1. Al2O3 with a MoZr overlayer: r2SCAN with HSE06 band edges (remark: a learned potential made the glass; doubtful) p-type barrier height 4.59 eV
2. GaP(110) contacted by Lu: r2SCAN specific interfacial energy -2.74 J/m^2
3. TmOI(001) deposited on CaCd2P2(0001): r2SCAN+rVV10 W_sep 0.322 J/m^2, minimum distance across the interface d_min 3.26 angstrom, interface dipole -0.645 eV
4. cubic BYNO (Fm-3m): r2SCAN compression modulus 148 GPa
5. SbY on amorphous Al2O3: r2SCAN with HSE06 band edges (remark: a learned potential made the glass; doubtful) p-type barrier height 4.88 eV
6. Fm-3m KI(100) on Fd-3m Si(110), fit 2: r2SCAN+rVV10 with HSE06 band edges E_v(film) - E_v(substrate) -1.68 eV, E_c(film) - E_c(substrate) 1.92 eV
7. ZnSe(111)A deposited on Ag2BaSnSe4(010): r2SCAN+rVV10 W_sep 0.706 J/m^2, minimum distance across the interface d_min 2.34 angstrom, interface dipole -0.568 eV
8. LaScO3/LaYO3 on Ba0.5Pb0.5Zr0.25Sn0.75O3(001): a dielectric-dependent hybrid+SOC E_v(first layer) - E_v(second layer) 0.112 eV, calculated energy gap of the first layer 6.07 eV, calculated energy gap of the second layer 6.83 eV